{"compound": "monoclinic HfO2", "space_group": "P21/c", "system": "vacancy of Hf, net spin 0 μB at charge 0 and 1 μB at charge -1", "method": "DD-r2SCAN", "remark": "a lower electronic state was found; the carrier changes its orbital on the way; one vibration describes it poorly; such barriers missed their lab check, and real ones can be far lower", "activation barrier for capture of an electron at charge 0, Marcus model [eV]": 0.07}
{"compound": "wurtzite GaN", "space_group": "P63mc", "system": "V_N–Ca_Ga center, M_tot = 0 μ_B at q = +2, M_tot = 1 μ_B at q = +1", "method": "HISS", "remark": "such barriers missed their lab check, and real ones can be far lower", "activation barrier for capture of an electron at charge +2, Marcus model [eV]": 0.90, "classical barrier for hole capture at charge state +1 (configuration-coordinate diagram) [eV]": 0.05, "Marcus activation energy for hole capture by the defect in charge state +1 [eV]": 0.03}